Calculated properties

Pb6 S1 Se2 Te3 (Pmm2) / DFT-PBEsol / highest zone-centre vibration of the computed cell: 177.2 cm⁻¹
F2 Ni1 Pt1 (R-3m) / mBEEF (remark: doubtful: it includes the strain energy of another functional's geometry) / formation energy: -1.2 eV per atom